Computed values

the gas-phase dissociative ionization e⁻ + SbHBr2 → SbHBr + Br⁺ + 2 e⁻ was studied in PBE0-D3(BJ)//ωB97X-D3(BJ) (remark: not checked against measurements), where its thermochemical threshold energy at 0 K equals 14.50 eV.

Within ωB97M-V//ωB97X-D3(BJ), the gas-phase dissociative ionization e⁻ + CFI3 → CI3⁺ + F + 2 e⁻ is found to have a thermochemical threshold energy at 0 K of 11.81 eV.

Within r2SCAN+rVV10, atomic sulfur (one atom) on a free-standing pristine two-layer sheet of hexagonal SiO2 (at its deepest site) is found to have a net spin moment of 2 μB.

Within r2SCAN, interstitial ruthenium diffusion in boron nitride (F-43m, No. 216) (path: the lowest for long-range travel, charge +1) (remark: not checked against measurements) is found to have a migration barrier of 2.29 eV.